Calculated properties

H2FeO2 (C2/m, monoclinic) by rev-vdW-DF2 (remark: not the ground state) → ⟨d⟩ from the Fe site to its 6 NNs 2.134 angstrom
Fe4CoSe8 (iron cobalt selenide) (C2/m, monoclinic) by DFT (r2SCAN) → ⟨d⟩ from the Fe site to its 6 NNs 2.467 angstrom